Calculated properties

- scission of surface-bound CCHCHCHCO into surface-bound CHCHCHC and CO on Ni(111): r2SCAN+rVV10//rev-vdW-DF2 (remark: not checked against measurements) energy of reaction with all species adsorbed separately -0.56 eV
- hydroxylated wurtzite ZnO(0001) with 5.6 bridging OH/nm², reaction O-H* + SiH3(NiPr2) → O-SiH3* + HNiPr2 (first ligand exchange), in-plane supercell area 1.08 nm²: RPBE//r2SCAN+rVV10 (remark: not checked against measurements; the polar slab has an unscreened field) reaction energy after desorption of the gaseous product, relative to the separated reactants -0.03 eV, reaction energy at the most stable site found, from separated reactants to separated products -0.84 eV, reaction energy ΔE, separated reactants → adsorbed products (before desorption) 0.31 eV, desorption energy of the gaseous product -0.35 eV
- amorphous Al<sub>2</sub>O<sub>3</sub> surface bearing 7.2 OH groups per nm², reaction O-H* + AlMe3 → O-AlMe2* + CH4 (AlMe3 = trimethylaluminium) at a full inhibitor layer of acetic acid (bound by AcOH + OH* → C2H3O2* + H2O; 5.4 per nm²), in-plane cell area 1.11 nm²: optB88-vdW//r2SCAN+rVV10 (remark: not checked against measurements; one patch of a glass that a learned potential made; the reference layer relaxed to a lower form; the slab has a lower form) energy of the adsorbed products relative to the separated reactants -0.38 eV, overall energy change of reaction from isolated reactants to isolated products -1.89 eV
- clean molybdenum (110) surface, reaction GaCl3 → GaCl2* + Cl* at a full inhibitor layer of aniline (bound by aniline → C6H6N* + ½ H2; 2.6 per nm²), in-plane cell area 1.54 nm²: optB88-vdW//r2SCAN+rVV10 (remark: not checked against measurements; the inhibitors move aside, over an unknown barrier) energy of the adsorbed products relative to the separated reactants -1.26 eV
- amorphous SiO<sub>2</sub> surface bearing 4.1 OH groups per nm², reaction O-H* + Ru(tmm)(CO)3 → O-Ru(CO)3(tmm·H)* (Ru(tmm)(CO)3 = tricarbonyl(trimethylenemethane)ruthenium) at a full inhibitor layer of butanoic acid (bound by nPrCOOH + OH* → C4H7O2* + H2O; 3.4 per nm²), less one molecule per cell,, in-plane cell area 1.45 nm²: HSE06-D3(BJ)//r2SCAN+rVV10 (remark: not checked against measurements; one patch of a glass that a learned potential made; the slab has a lower form) energy of the adsorbed products relative to the separated reactants -0.66 eV
- AlCl3* + ScBr3* -> AlBrCl3* + ScBr2* on Al/Sc-terminated Al3Sc (111): RPBE//rev-vdW-DF2 (remark: this method puts whole depositions too far uphill) energy of reaction with all species adsorbed separately 1.17 eV
- reaction RhO(cod)* → Rh(cod)* + O* on Rh(211), cod: 1,5-cyclooctadiene: RPBE//rev-vdW-DF2 (remark: this method puts whole depositions too far uphill) energy of reaction with all species adsorbed separately -0.59 eV
- reaction RuCp2* + H* → Ru(Cp)* + CpH* on Al-terminated RuAl(100): RPBE//rev-vdW-DF2 (remark: this method puts whole depositions too far uphill) energy of reaction with all species adsorbed separately -1.42 eV
- the reaction CH3NC(CH3)NCH* + O* → CH3NC(CH3)NC* + OH* on Ru(10-15): rev-vdW-DF2 (remark: not checked against measurements) energy of reaction with all species adsorbed separately -0.07 eV
- 2×1-reconstructed Si(100) with both atoms of each dimer terminated by one H apiece, reaction HfCpCl3 → Hf(C5H5)Cl2* + Cl* (opening one of the surface's Si-Si bonds; HfCpCl3 = trichloro(cyclopentadienyl)hafnium), in-plane cell area 1.18 nm²: HSE06-D3(BJ)//r2SCAN+rVV10 (remark: not checked against measurements) energy of the adsorbed products relative to the separated reactants 0.22 eV
- the reaction cyclo[CH(SiI)CHCHCHCH]* → (Cp)* + SiI* on Si-terminated TaSi2(10-12): rev-vdW-DF2 (remark: not checked against measurements) energy of reaction with all species adsorbed separately -0.05 eV
- carbon-doped oxide (SiCOH) with one CH3 per Si (amorphous Si<sub>22</sub>C<sub>22</sub>O<sub>33</sub>H<sub>66</sub> model), reaction Si-CH3 + H2O → Si-OH + CH4 of one molecule with one Si-CH3 bond, for one representative 1.84 Å Si–C bond, attacked Si coordinated by 3 O and 1 C, leaving C by 3 H and 1 Si, at 109°, 112° and 112° to the breaking bond: r2SCAN+rVV10 (remark: this method missed its lab check on reaction energies; the glass is a bond-switching model) reaction energy (relative to the gas-phase molecule and pristine glass, by-product in the gas phase, negative if exothermic) -1.21 eV
- TiN(111) + 1 ML O (next-layer N sites) + 1/3 ML H (on O), reaction O-H* + MoCp2H2 → O-MoH2(C5H5)* + CpH (MoCp2H2 = bis(cyclopentadienyl)dihydridomolybdenum), in-plane cell area 0.93 nm²: optB88-vdW//r2SCAN+rVV10 (remark: not checked against measurements; the gaseous product is hardly bound there) energy of the adsorbed products relative to the separated reactants 0.53 eV
- amorphous TiO<sub>2</sub> surface bearing 4.1 OH groups per nm², reaction O-H* + Hf(NO3)4 → O-Hf(NO3)3* + HNO3, in-plane cell area 1.46 nm²: optB88-vdW//r2SCAN+rVV10 (remark: not checked against measurements; one patch of a glass that a learned potential made) energy of the adsorbed products relative to the separated reactants -1.06 eV, overall energy change of reaction from isolated reactants to isolated products -0.24 eV, desorption energy of the gaseous by-product 0.82 eV
- decomposition of adsorbed Zn(acac) to adsorbed Zn and adsorbed acac on the (0001) surface of cobalt, acac: acetylacetonate: rev-vdW-DF2 (remark: this method puts whole depositions too far uphill) energy of reaction with all species adsorbed separately -0.17 eV
- reaction cod* → cyclo[CCH2CH2CHCHCH2CH2CH]* + H* on Ir(111), cod: 1,5-cyclooctadiene: rev-vdW-DF2 (remark: not checked against measurements) energy of reaction with all species adsorbed separately -0.43 eV